Task: estimate the r2SCAN meta-GGA result for triclinic Be2SiGePSbAs2 (P1, #1).
Answer: Be2Ge2PSbAs2–Be2Si2PSbAs2 mixing energy (P1 endmembers as reference) -1.775 meV per atom

Task: estimate the DFT (PBEsol) result for Be4Si3GeP2Sb2As4 (P1).
Answer: Be2Ge2PSbAs2–Be2Si2PSbAs2 mixing energy (P1 endmembers as reference) -1.424 meV per atom